GeO8Si3 (C2) was studied in DFT (LDA), where its calculated largest energy gap near the Fermi level equals 4.629 eV and its calculated occupied-unoccupied gap equals 4.629 eV.